Computed values

- Bi4Au2O9 in P-421c: at 0 K, r2SCAN+rVV10 largest clamped electro-optic coefficient 1.67 pm/V, largest product of refractive index cubed and clamped Pockels coefficient 29.2 pm/V, n³r^S/ε in the optimum orientation (ε ∥ applied field) 1.19 pm/V
- MgInS2Br in R-3m: optB86b-vdW density ρ 4.13 g/cc, ΔE vs. competing phases 31 meV/atom
- SrZnBiSb in I4/mmm: r2SCAN+rVV10 density ρ 7.06 g/cc, ΔE vs. competing phases 3 meV/atom, atomization energy per atom 2.88 eV atom⁻¹, density of states at the Fermi energy 0.13 per eV per atom
- PbSnGe2Te4 in R3m: r2SCAN+rVV10 density ρ 6.78 g/cc, ΔE vs. competing phases 35 meV/atom, atomization energy per atom 3.28 eV atom⁻¹
- AuI2Cl in P-421m: r2SCAN+rVV10 net magnetization 0.00 μ_B/atom
- YInS2 in R-3m: DFT-HSE06 computed smallest direct band-gap energy E_g,dir 2.60 eV
- ZrCl3 (zirconium trichloride) in P63/mcm: optB86b-vdW ΔE_f -1.98 eV atom⁻¹ [lab value: ZrCl3 (phase not stated): formation enthalpy = -179 kcal/mol (single crystal, 298.15 K)]
- MgZnO2 in Pna21: DFT-r2SCAN atomic volume 11.8 Å³/atom
- LiLu2Ir in Fm-3m: DFT-r2SCAN density ρ 11.79 g/cc, ΔE vs. competing phases -50 meV/atom, atomization energy per atom 5.03 eV atom⁻¹, density of states at the Fermi energy 0.44 per eV per atom
- ZnSeO3 (zinc selenite) in P21/c: DFT-PBEsol computed smallest direct band-gap energy E_g,dir 4.03 eV
- Cs3BeIBr4 in I4/mcm: r2SCAN+rVV10 atomic volume 38.5 Å³/atom
- BiSbTeS2 in Pnma: r2SCAN, of the electrons alone, at long wavelengths birefringence 0.914, RI 3.562